DFT results

ICl3 (P21/c), Se atom occupying a Cl lattice site, 4e site (0.29, 0.08, 0.32), in equilibrium with the decomposition products of the host
functional: r2SCAN+rVV10 with HSE06 band edges
charge-state +1 formation energy (EF at the VB maximum): 2.33 eV
charge-state 0 formation energy (EF at the VB maximum): 3.29 eV
charge-state -1 formation energy (EF at the VB maximum): 4.95 eV

CaBi2O4 (C2/c), interstitial H, under the most favorable growth conditions for the defect
functional: r2SCAN with HSE06 band edges
charge-state +1 formation energy (EF at the VB maximum): -1.82 eV
charge-state -1 formation energy (EF at the VB maximum): 4.12 eV

Ag2ZnSiTe4 (I-4), P on Si's site, in the growth that favours it most
functional: r2SCAN+rVV10 with HSE06 band edges
charge-state +1 formation energy (EF at the VB maximum): 0.77 eV
charge-state 0 formation energy (EF at the VB maximum): 1.36 eV
charge-state -1 formation energy (EF at the VB maximum): 2.38 eV

defect chalcopyrite ZnGa2Se4, Se-on-Ga antisite defect, Wyckoff site 2b, x = 0, y = 0, z = 0.5, growth conditions minimizing the defect formation energy
functional: r2SCAN with HSE06 band edges
remark: further charges may be stable
charge-state +1 formation energy (EF at the VB maximum): 0.84 eV
charge-state 0 formation energy (EF at the VB maximum): 1.74 eV
charge-state -1 formation energy (EF at the VB maximum): 3.12 eV
charge-state -2 formation energy (EF at the VB maximum): 5.64 eV
charge-state -3 formation energy (EF at the VB maximum): 8.00 eV

wurtzite CdTe (P63mc), N atom occupying a Te lattice site, under the most favorable growth conditions for the defect
functional: r2SCAN+rVV10 with HSE06 band edges
charge-state 0 formation energy (EF at the VB maximum): 3.58 eV
charge-state -1 formation energy (EF at the VB maximum): 3.65 eV

type-II clathrate Ge, substitutional Si, Wyckoff site 8a, (x, y, z) = (0.12, 0.12, 0.12), atomic chemical potentials minimizing the defect formation energy
functional: r2SCAN with HSE06 band edges
charge-state 0 formation energy (EF at the VB maximum): 0.03 eV

SnTe3O8 (Ia-3), Al atom occupying a Sn lattice site, under the most favorable growth conditions for the defect
functional: r2SCAN with HSE06 band edges
remark: further charges may be stable
charge-state 0 formation energy (EF at the VB maximum): 1.79 eV
charge-state -1 formation energy (EF at the VB maximum): 2.77 eV

BiAl2Se4 (P4/nnc), Se vacancy, under the most favorable growth conditions for the defect
functional: r2SCAN+rVV10 with HSE06 band edges
charge-state +2 formation energy (EF at the VB maximum): -0.44 eV
charge-state +1 formation energy (EF at the VB maximum): 1.27 eV
charge-state 0 formation energy (EF at the VB maximum): 2.35 eV
charge-state -1 formation energy (EF at the VB maximum): 4.45 eV
charge-state -2 formation energy (EF at the VB maximum): 5.90 eV
charge-state -3 formation energy (EF at the VB maximum): 8.33 eV

MgMoTeO6 (P21212), Mo vacancy, in the growth that favours it most
functional: r2SCAN+rVV10 with HSE06 band edges
charge-state +2 formation energy (EF at the VB maximum): 3.27 eV
charge-state +1 formation energy (EF at the VB maximum): 4.35 eV
charge-state 0 formation energy (EF at the VB maximum): 5.58 eV
charge-state -1 formation energy (EF at the VB maximum): 7.39 eV
charge-state -2 formation energy (EF at the VB maximum): 8.98 eV
charge-state -3 formation energy (EF at the VB maximum): 12.48 eV

CuGaTeSe (Cc), Ga on Cu's site, in the growth that favours it most
functional: r2SCAN+rVV10 with HSE06 band edges
remark: further charges may be stable
charge-state +2 formation energy (EF at the VB maximum): 0.03 eV
charge-state 0 formation energy (EF at the VB maximum): 1.72 eV

AgCuCdSiTe4 (I-4), Cd-on-Ag antisite defect, under the most favorable growth conditions for the defect
functional: r2SCAN+rVV10 with HSE06 band edges
charge-state +1 formation energy (EF at the VB maximum): -0.03 eV
charge-state 0 formation energy (EF at the VB maximum): 1.12 eV

SrS2 (I4/mcm), Se atom occupying a S lattice site, under the most favorable growth conditions for the defect
functional: r2SCAN with HSE06 band edges
charge-state 0 formation energy (EF at the VB maximum): 0.16 eV
charge-state -1 formation energy (EF at the VB maximum): 2.12 eV
charge-state -2 formation energy (EF at the VB maximum): 4.38 eV